First-principles data

A Cl-on-O substitution (Cl_O) in Sn3O4 (tritin tetroxide) (space group P21/c) (site 4e at 0.23 0.68 0.5, in the growth that favours it most) was studied in r2SCAN+rVV10 with HSE06 band edges, where its formation energy with the Fermi level at midgap equals 1.23 eV.

A Li-on-Mg substitution (Li_Mg) in strontium magnesium silicide SrMgSi (space group Pnma) (in the growth that favours it most) was studied in r2SCAN with HSE06 band edges, where its formation energy with the Fermi level at midgap equals -0.04 eV.

Within r2SCAN with HSE06 band edges, N on P's site in MoFe2P12 (space group Pbcn) (site 8d at 0.17 0.02 0.8, in the growth that favours it most) is found to have a formation energy with the Fermi level at midgap of 2.54 eV.

A F-on-O substitution (F_O) in C2H5NaO6P2Zn (space group P21/c) (site 4e at 0.38 0.54 0.08, in equilibrium with the phases into which the crystal would decompose) was studied in r2SCAN+rVV10 with HSE06 band edges, where its formation energy with the Fermi level at midgap equals 0.55 eV.